YSI, sheet / HSEsol / ionization potential 7.34 eV
InAlTe3 (P21/c) / PBEsol+D3(BJ) / calculated minimum vertical band gap 0.828 eV
RbNbOBr<sub>4</sub> (C2, No. 5), Sr replacing Rb (Sr<sub>Rb</sub>), 1 in 4 / rVV10 / substitutional energy -1.52 eV
Cs<sub>4</sub>RhO<sub>4</sub> (I4/m, No. 87) / sX-LDA (remark: not the ground state) / calculated electronic band gap 2.00 eV
SiGe (Imm2), neutral Si-on-Ge antisite (next to 3 Ge and 1 Si), 32-atom cell, Si-rich / GGA-PBEsol / formation energy E<sub>f</sub> 0.06 eV
ZrNiCuAl (P-6m2, No. 187) / GGA-PBEsol (remark: without LO-TO splitting) / highest phonon wavenumber at q = 0 (without LO–TO splitting) 342 cm⁻¹
A-type Gd<sub>2</sub>O<sub>3</sub>, Sc replacing Gd (Sc<sub>Gd</sub>), 1 in 12 / r²SCAN (remark: doubtful: it includes the strain energy of another functional's geometry) / substitutional energy 0.20 eV
Sc<sub>2</sub>ZrNi<sub>4</sub>Si<sub>4</sub> (Immm, No. 71), Ge replacing Si (Ge<sub>Si</sub>) (9-fold site), 25% Ge / rSCAN / DOS within ~0.4 eV of E<sub>F</sub> 0.486 states/eV per atom
Sc<sub>2</sub>C (P-3m1, No. 164) / SG4 / DOS within ~0.4 eV of E<sub>F</sub> 0.816 states/eV per atom
ZrTi<sub>6</sub>Ge<sub>4</sub> (0001) surface (R-3m, No. 166), 7.0 Å film / vdW-DF2 / DOS within ~0.2 eV of E<sub>F</sub> 1.445 states/eV per atom
Nb<sub>3</sub>WC<sub>4</sub> (11-20) surface (R-3m, No. 166), 4.7 Å film / r²SCAN / DOS within ~0.2 eV of E<sub>F</sub> 0.538 states/eV per atom
NbPt<sub>2</sub> (Immm, No. 71), Au replacing Pt (Au<sub>Pt</sub>), 1 in 18 / GGA-PBEsol / DOS within ~0.4 eV of E<sub>F</sub> 0.545 states/eV per atom
SrLaO (P-1, No. 2), neutral Sr vacancy (V<sub>Sr</sub>) (12-fold site), 36-atom cell / r²SCAN / DOS within ~0.4 eV of E<sub>F</sub> 0.882 states/eV per atom
Sr<sub>4</sub>TaSbN<sub>2</sub>O<sub>6</sub> (Amm2, No. 38) / HSE06 / average distance between Sb and its 6 nearest neighbours 2.015 Å
Hf<sub>2</sub>TiS<sub>5</sub>Se, Sb replacing Hf (Sb<sub>Hf</sub>) (next to 6 S) in a sheet, 25% Sb / r²SCAN / thickness between the outermost atoms 3.054 Å / average of the 6 shortest interatomic distances from the doping site 2.576 Å / change in the in-plane area per atom 1.338 %
Ba2IrCuS6 (I4/m) / LDA (remark: doubtful: it includes the strain energy of another functional's geometry) / enthalpy of formation -1.13 eV atom⁻¹
Hf<sub>3</sub>TiSe<sub>8</sub>, neutral Hf vacancy (V<sub>Hf</sub>) (site 2 of 2) in a sheet, 36-atom cell / HSE06 / WF 6.34 eV
Zr<sub>3</sub>Pt<sub>2</sub>PdZn<sub>3</sub> (10-10) surface (P-62m, No. 189), 18.6 Å film / r²SCAN / DOS within ~0.2 eV of E<sub>F</sub> 0.609 states/eV per atom
Ru<sub>4</sub>RhAl<sub>5</sub>, (110) slab, about 9 Å thick ({310} on the underlying cubic axes), with Ga for the outermost Al / optB88-vdW / DOS within ~0.2 eV of E<sub>F</sub> 0.850 states/eV per atom
angelellite (Fe<sub>4</sub>As<sub>2</sub>O<sub>11</sub>), neutral O vacancy (V<sub>O</sub>) (site 2 of 6), 34-atom cell, from the pure elements / GGA-PBEsol (remark: not the ground state) / formation energy E<sub>f</sub> 2.01 eV
Ca2ScRh7P3 (I-4m2), Y substituting for Ca, 1 in 4 / HSE06 / substitutional energy -1.33 eV
MnNiCu2 (I4/mmm) / HSE06 (remark: doubtful: it includes the strain energy of another functional's geometry) / enthalpy of formation -0.06 eV atom⁻¹
Rb<sub>2</sub>TcCl<sub>2</sub>Br<sub>4</sub> (I4/mmm, No. 139) / GGA-PBEsol / DOS within ~0.2 eV of E<sub>F</sub> 1.262 states/eV per atom / Hill shear modulus 7.05 GPa / Young's modulus (Voigt–Reuss–Hill average) 18.30 GPa / elastic constant C<sub>11</sub> 27.05 GPa / elastic constant C<sub>12</sub> 7.16 GPa / elastic constant C<sub>13</sub> 11.62 GPa
CsH2N (P21/m) / HSE12s / calculated minimum vertical band gap 3.302 eV
Ni<sub>3</sub>AuBi<sub>8</sub> (0001) surface (R-3, No. 148), 7.5 Å film / r²SCAN (remark: doubtful: the cells may differ in a second way, such as a distortion that only some of them made, so their differences needn't come from the stated change) / surface energy σ 0.72 J/m²
AgO (P4<sub>2</sub>/mmc, No. 131) / LDA / DOS within ~0.4 eV of E<sub>F</sub> 0.481 states/eV per atom / elastic constant C<sub>11</sub> 158.4 GPa / elastic constant C<sub>12</sub> 94.69 GPa / elastic constant C<sub>13</sub> 139.0 GPa / elastic constant C<sub>33</sub> 254.6 GPa / elastic constant C<sub>44</sub> 2.08 GPa
KTlTe<sub>5</sub> (Cm, No. 8), Si replacing Tl (Si<sub>Tl</sub>), 1 in 4 / r²SCAN+rVV10 / substitutional energy 1.75 eV
lacroixite (NaAlPO4F), neutral V_F center, simulation box of 48 atoms / r²SCAN+rVV10 / net magnetic moment of the simulation cell (spin only) 1 μ_B / maximum local spin moment 0.050 μ_B
MgZrRhCu (F-43m, No. 216) / GGA-PBEsol / DOS within ~0.4 eV of E<sub>F</sub> 0.715 states/eV per atom
BiSF (P3m1, No. 156) / LDA / enthalpy of formation -1.37 eV atom⁻¹
Hf<sub>4</sub>IrCo<sub>3</sub> (R-3m, No. 166), neutral Co-on-Ir antisite (Co<sub>Ir</sub>), 32-atom cell, from the pure elements / GGA-PBEsol / formation energy E<sub>f</sub> 1.05 eV
Co2Ag (P-3m1), (10-10) surface, 4.5 Å film / PBEsol+DMFT / largest local d moment surviving at long times in the paramagnet 1.460 μ_B / max. instantaneous d moment 1.812 μ_B / mass enhancement m*/m 3.483